First-principles data

formula & symmetry & case & theory & remark & result & experiment \\
\hline
Yb$_{2}$InGe$_{2}$ & P4/mbm & - & DFT-PBEsol & - & average linear CTE at room temperature from full quasi-harmonic PBEsol calculations 20.1 ×10⁻⁶ K⁻¹; degree of compensation of positive thermal expansion by NTE modes at room temperature, calculated with PBEsol 0.0 %; B(0 K)·[α$_{V}$(300 K)/3]² calculated with PBEsol 20.0 J/(m³ K²) & - \\
yttrium nickelate & R$\bar{3}$ & - & r2SCAN+U & - & magnetic moment 0.2 Bohr magnetons per atom & - \\
Sr$_{2}$La$_{2}$Sb$_{3}$ & I2$_{1}$3 & - & DFT-r2SCAN & - & largest atomic magnetic moment 0.22 μB; magnetization 0.05 T; magnitude of the spin polarization at the Fermi level 90 %; energy of the lowest non-ferromagnetic order relative to the ferromagnetic state 15.9 meV per magnetic atom & - \\
SrCuSi & P6$_{3}$/mmc & - & r2SCAN, for the best-conducting or the mean polarisation & - & lowest plasmon resonance energy (max-conductivity or avg. polarization) 3.16 eV & - \\
Zr$_{2}$N$_{2}$IBr & Pmm2 & - & r2SCAN+D4 & - & lowest hole effective mass in any crystal direction 0.20 m0; maximum eigenvalue of the hole effective-mass tensor 26.06 m0; splitting between the top two valence bands at the VBM 0.28 eV; mean conduction-band effective mass parallel to the layers 0.33 m0 & - \\
RuPdAl$_{2}$ & Fm$\bar{3}$m & - & DFT-r2SCAN & - & density ρ 8.02 g cm⁻³; atomisation energy per atom 5.24 eV per atom; DOS(E$_{F}$) 0.36 per eV per atom & - \\
Y2RhB6 & Pmma & - & PBEsol, quasi-harmonic to first order & - & direction-averaged linear CTE at room temperature from PBEsol 7.1 ×10⁻⁶ K⁻¹; PBEsol mean coefficient of linear thermal expansion (CLTE) between 300 and 1000 K 8.9 ×10⁻⁶ K⁻¹; Grüneisen γ (PBEsol, 300 K) 1.52; isochoric thermal pressure coefficient at room temperature calculated with the PBEsol functional 4.14 MPa/K & - \\
K$_{2}$MgH$_{4}$ & I4/mmm & - & the Bethe-Salpeter equation (on r2SCAN's bands) & - & lowest singlet exciton binding energy from the Bethe–Salpeter equation 0.825 eV; exciton singlet–triplet splitting 305.1 meV & - \\
TiGeO4 & I-4m2 & - & DFT-r2SCAN & - & formation energy from the elements -2.5 eV per atom & - \\
magnesium chlorite & Ccce & - & DFT-HSE06 & - & computed energy gap 4.3 eV & - \\
(PCl$_{4}$)(TeCl$_{5}$) & P4/n & - & DFT-HSE06 & - & computed E$_{g}$ (direct) 2.14 eV & - \\
sodium ditungstate & Cmce & - & DFT-r2SCAN & - & formation energy from the elements -2.3 eV per atom & formation enthalpy = -2401 kJ/mol \\
Ta$_{4}$NiB & P4/mcc & - & DFT-r2SCAN & - & volume 14 Å³/atom & - \\
ScRu$_{3}$C & Pm$\bar{3}$m & - & r2SCAN, for the best-conducting or the mean polarisation & - & lowest plasmon resonance energy (max-conductivity or avg. polarization) 10.12 eV & - \\
montroydite (HgO) & Pnma & - & r2SCAN, of the electrons alone & - & Δn 0.448; n 2.357 & size of the birefringence = 0.28 (montroydite, at 671 nm, greatest minus least index, Li light), refractive index = 2.5 (montroydite, at 589 nm) \\
Ca$_{2}$LuAsO$_{6}$ & R$\bar{3}$ & - & DFT-r2SCAN & - & ε(0) 22 & - \\
K2LaNb5O15 & P4/mbm & - & DFT-r2SCAN & - & density ρ 4.90 g cm⁻³; E$_{compound}$ − E$_{competing}$ phases -13 meV per atom; atomisation energy per atom 6.50 eV per atom & - \\
BaLa$_{12}$Ru$_{4}$ & Im$\bar{3}$ & - & a learned potential, quasi-harmonic to first order, on a structure that the potential relaxed and DFT didn't & - & linear thermal expansion coefficient α$_{c}$ at room temperature calculated with a machine learning interatomic potential 7.3 ×10⁻⁶ K⁻¹ & - \\
MgNiO$_{3}$ & R$\bar{3}$ & gap: own, wavelength: 589, thickness: 500 & r2SCAN with independent particles and r2SCAN's gap, where absorption reaches 1 per μm & by direct transitions alone, 0.10 eV above the indirect gap & threshold energy hν for an absorption coefficient of 1 per micron 1.73 eV & - \\
NaCdBi & Pnma & - & r2SCAN+rVV10 & - & quasi-static Q$_{LSPR}$ (−ε$_{1}$/ε$_{2}$) at 250 nm 0.81 & - \\
ordered Ge$_{0.2}$Si$_{0.8}$C & I$\bar{4}$ & - & DFT-r2SCAN & - & magnetic moment 0.0 Bohr magnetons per atom & - \\
Na2(OH)Br & P21/m & - & DFT-HSE06 & - & computed energy gap 5.0 eV & - \\
β2-Na2ThF6 & - & - & DD-r2SCANH with spin-orbit coupling & - & computed energy gap 12.3 eV & - \\
PdTl$_{2}$ & Fm$\bar{3}$m & - & DFT-r2SCAN & - & solar absorption efficiency of a flat surface 24 %; quasi-static Q$_{LSPR}$ (−ε$_{1}$/ε$_{2}$) at 633 nm 1.58; reflectance at 633 nm 80 %; daylight transmittance at a film thickness of 10 nm 33 % & - \\
Hg$_{3}$MoO$_{6}$ & R3m & - & r2SCAN+D4 & - & volume 16 Å³/atom & - \\
KNiP & I4/mmm & - & DFT-PBEsol & - & magnetic moment 0.0 Bohr magnetons per atom & - \\
ZrCu2Zn & Fm-3m & - & DFT-r2SCAN & - & solar absorption efficiency of a flat surface 47 %; quasi-static Q$_{LSPR}$ (−ε$_{1}$/ε$_{2}$) at 633 nm 0.21; reflectance at 633 nm 50 %; daylight transmission through a film of thickness 10 nm 41 % & - \\
LiZn$_{2}$GaO$_{4}$ & Pc & - & DFT-HSE06 & - & computed energy gap 3.7 eV & - \\
tetragonal thallium indium ditelluride & - & - & DFT-HSE06 & - & computed energy gap 0.9 eV & band gap = 0.86 eV (indirect) \\
cesium platinide & P$\bar{3}$m1 & - & HSE06+D3 & - & volume 40 Å³/atom & - \\
LiGeBO$_{4}$ & I$\bar{4}$ & - & DFT-r2SCAN & - & computed E$_{g}$ (direct) 5.85 eV & - \\
Fe$_{4}$GaB$_{4}$ & Immm & - & PBEsol, quasi-harmonic to first order & - & direction-averaged linear CTE at room temperature from PBEsol 8.2 ×10⁻⁶ K⁻¹; PBEsol mean coefficient of linear thermal expansion (CLTE) between 300 and 1000 K 9.8 ×10⁻⁶ K⁻¹; Grüneisen γ (PBEsol, 300 K) 1.58; isochoric thermal pressure coefficient at room temperature calculated with the PBEsol functional 5.93 MPa/K & - \\